DFT results

With r2SCAN meta-GGA, we obtain for Fe2Co3Pt4 [C2/m, #12] a volume of 13.4 Å³ per atom.